Crystal	Space group	Method	Remark	Result
Na2PuSnTe4	P2/m	r²SCAN+rVV10	-	volume 31.6 Å³ per atom
SrAl$_{2}$Ge$_{2}$O$_{8}$	P$\bar{3}$, #147	r²SCAN	-	distance to the next valence band 0.08 eV
TaNiS5	Cmcm	r²SCAN+rVV10	-	bulk modulus 46 GPa
C$_{13}$H$_{5}$F$_{5}$O$_{2}$	P2$_{1}$, #4	HSE06	-	calculated band gap 2.84 eV
Sc$_{6}$AsSe$_{5}$	C2/m, #12	r²SCAN	metallic, and in good metals electrons carry most of the heat	bulk over shear modulus 1.77; longitudinal sound speed 5.44 km/s; transverse sound speed 3.09 km/s; mean sound speed 3.43 km/s; Debye temperature 374 K; minimum lattice thermal conductivity 0.86 W/(m K)
LaRh$_{4}$Sn	F$\bar{4}$3m, #216	r²SCAN	-	colour CIELAB (L*) 85; colour CIELAB (a*) 2; colour CIELAB (b*) 8; colour CIELAB (C*) 9
NbZnAl	Amm2, #38	r²SCAN	-	states at the Fermi level per eV per atom of its element (Nb 4d) 0.49; states at the Fermi level per eV per atom of its element (Zn 3d) 0.010; states at the Fermi level per eV per atom of its element (Al 3p) 0.087
Ti$_{2}$Pd$_{6}$Pt	C2/m, #12	r²SCAN	-	elastic constant (C11) 288 GPa; elastic constant (C12) 168 GPa; elastic constant (C13) 135 GPa; elastic constant (C22) 249 GPa; elastic constant (C23) 179 GPa; elastic constant (C33) 292 GPa
Ag7Zn3	C2/m	r²SCAN	-	states at the Fermi level 0.27 per eV per atom
LaSc2Co9	R-3m	r²SCAN	-	site moments (La) -0.25 μB; site moments (Sc) -0.44 μB
Fe3Pt12Al	P4/mmm	r²SCAN	-	states at the Fermi level 0.69 per eV per atom
Er$_{2}$Pt	Pnma, #62	r²SCAN	-	mean Bader charge (Er) 1.39 e; mean Bader charge (Pt) -2.78 e